r²SCAN+rVV10 run on α-cristobalite SiO₂(101) slab bearing 4.9 single silanols (≡Si-OH) per square nanometer of surface, band of the Si-O stretch of OH bonded to Si (mixed with the motion of the slab's own bonds; the lower in wavenumber of 2 such; 2 modes per cell) at the reacting site after the step O-SiMe3* + SiCl4 → O-SiCl3* + SiMe3Cl (earlier: SiMe3(NMe2) binds at O-H and loses NMe2 as HNMe2), 1.6 nm² supercell (remark: not checked against measurements; the product may have lower forms) finished: IR intensity per cell with the field normal to the surface = 62 km/mol